{"formula": "4H-carborundum", "case": "substitutional vanadium on the Si site, 4H polytype, charge -1, spin 1, on the quasi-cubic site of Si, about C3v symmetry, nucleus: C with 3 Si at 1.84 to 1.85 Å and 1 V at 2.03 Å, 2.03 Å from the atom with the most spin, mean of 3 alike", "xc": "HSE", "isotropic ¹³C hyperfine coupling constant [MHz]": -12.5, "dipolar ¹³C hyperfine coupling constant T (A∥ = a_iso + 2T) [MHz]": 0.41, "site spin magnetisation (Voronoi-cell integration) [electrons]": -0.001, "atomic s spin population ρ_s (PAW sphere) [electrons]": -0.004, "local p-channel spin population (PAW-sphere projection) [electrons]": -0.019}
{"formula": "diamond (carbon)", "case": "Li_{C}, charge 0, spin 3/2, about C3v symmetry, nucleus: C with 4 C at 1.53 to 1.55 Å, 5.3 Å from the atom with the most spin, mean of 3 alike", "xc": "DD-PBE0 on HSE06 geometries", "isotropic ¹³C hyperfine coupling constant [MHz]": 8.07, "dipolar ¹³C hyperfine coupling constant T (A∥ = a_iso + 2T) [MHz]": 1.64, "site spin magnetisation (Voronoi-cell integration) [electrons]": 0.034}
{"formula": "sapphire (aluminium oxide)", "case": "Y_{Al}-C_{Al} complex, charge 0, spin 1/2, about C1 symmetry, nucleus: C with 3 O at 1.38 to 1.39 Å, part of the defect and with the most spin", "xc": "DD-PBE0 on HSE06 geometries", "isotropic ¹³C hyperfine coupling constant [MHz]": 406, "dipolar ¹³C hyperfine coupling constant T (A∥ = a_iso + 2T) [MHz]": 79.5, "site spin magnetisation (Voronoi-cell integration) [electrons]": 0.672}
{"formula": "β-Ga2O3", "sg": "C2/m", "case": "C on O's site next to Zn on Ga's site, charge 0, spin 1/2, on the Ga site with 4 O at a mean 1.84 Å and the O site with 3 Ga at a mean 1.87 Å, about C1 symmetry, nucleus: C with 1 O at 1.46 Å, 2 Ga at 1.99 to 2.00 Å and 1 Zn at 2.15 Å, part of the defect and with the most spin", "xc": "PBEsol on HSE06 geometries", "isotropic ¹³C hyperfine coupling constant [MHz]": 62.8, "dipolar ¹³C hyperfine coupling constant T (A∥ = a_iso + 2T) [MHz]": 57.9, "site spin magnetisation (Voronoi-cell integration) [electrons]": 0.579}
{"formula": "ferroelectric orthorhombic hafnium dioxide", "case": "Va_{O}-C_{O} complex, charge +3, spin 1/2, on the O site with 3 Hf at a mean 2.10 Å and the O site with 4 Hf at a mean 2.18 Å, about C1 symmetry, nucleus: C with 1 O at 1.40 Å and 3 Hf at 2.20 to 2.50 Å, part of the defect and with the most spin", "xc": "PBEsol on HSE06 geometries", "remark": "the electron may be partly the host's own", "isotropic ¹³C hyperfine coupling constant [MHz]": 45.8, "dipolar ¹³C hyperfine coupling constant T (A∥ = a_iso + 2T) [MHz]": 55.6, "site spin magnetisation (Voronoi-cell integration) [electrons]": 0.601}